AgBi$_2$Cl$_8$ (space group P$\bar{1}$) by r²SCAN+rVV10 → electron mass within layers 18 m_e, electron density of states mass 11 m_e, effective density of conduction states at 300 K 9.1e+20 per cm³, distance to the next conduction band of its spin 2.53 eV, hole mass 12 m_e, hole mass within layers 22 m_e
C$_{17}$H$_{16}$O$_5$ (space group P$\bar{1}$) by r²SCAN+rVV10 → electron density of states mass 14 m_e, effective density of conduction states at 300 K 1.4e+21 per cm³, distance to the next conduction band 0.20 eV, hole mass 22 m_e, hole density of states mass 9.5 m_e, effective density of valence states at 300 K 7.4e+20 per cm³
Y$_2$SnSe (space group R$\bar{3}$m) by r²SCAN+rVV10 → volume 27.0 Å³/atom
Y3GeC (space group Cmcm) by DFT-r2SCAN → electrons per atom (filled shells, Y 4d) 1.9, electrons per atom (filled shells, Ge 4s) 1.4, band centre from the Fermi level (filled shells, Ge 4s) -8.31 eV, electrons per atom (filled shells, Ge 4p) 3.2, band centre from the Fermi level (filled shells, Ge 4p) -2.06 eV, electrons per atom (filled shells, C 2p) 3.4
Mg$_4$Cu$_5$Zn (space group P4/mmm) by DFT-r2SCAN → interband ε2 (3 eV) 6.1, interband ε2 (5 eV) 3.4
Cr$_2$RhTe$_6$ (space group P$\bar{3}$1m) by r²SCAN+rVV10 → states at Fermi level with spin-orbit coupling 0.50 per eV per atom
HfTi$_2$Zn (space group P4/mmm) by DFT-r2SCAN → states at the Fermi level per eV per atom of its element (Hf 5d) 0.68, states at the Fermi level per eV per atom of its element (Ti 3d) 1.05, states at the Fermi level per eV per atom of its element (Zn 3d) 0.017
Rb$_2$SrSn$_2$Te$_4$ (space group C2/m) by r²SCAN+rVV10 → calculated least direct gap with spin-orbit coupling 0.82 eV